Compound & Space group & Case & Functional & Remark & Result \\
\hline
monoclinic Ag3Cl4Li & C2/m & - & PET-OMat-S+D3(BJ) (machine-learned potential) & - & Voigt–Reuss–Hill shear modulus 10.31 GPa; Hill-averaged Young's modulus 28.69 GPa \\
beta-P4Ru(001) slab & - & 11.6 Å film & PET-OMAD-S (machine-learned potential) & - & surface energy σ 1.60 J/m^2 \\
rhombohedral C3Si(11-20) slab & R3m & 8.5 Å film & DFT-r2SCAN & - & E_vac − E_VBM 5.03 eV \\
Bi4Sb3AsSe6Te6 & Pm & - & PBE+D3(BJ) & - & cell volume per atom 29.2 Å³ per atom \\
orthorhombic ordered Hf0.25Zr0.75N & Pmmm & O atom occupying a N lattice site (site 3 of 3), 1 in 16 & AM05 & doubtful: it includes the strain energy of another functional's geometry & ΔE_sub -1.14 eV \\
orthorhombic Li2O3Si & Cmc2_1 & neutral vacancy on the Li sublattice, 48-atom cell & DFT-r2SCAN & - & average nearest-neighbor outward relaxation at the defect site 0.144 Å; largest displacement magnitude among host-lattice atoms 0.197 Å \\
monoclinic ordered Ge0.5Si0.5P & Cm & - & PBE+D3(BJ) & - & formation energy -0.07 eV atom⁻¹ \\
orthorhombic ordered ZnS0.4Se0.4Te0.2(100) slab & Imm2 & 6.0 Å film & DFT-PBEsol & - & EA 3.77 eV \\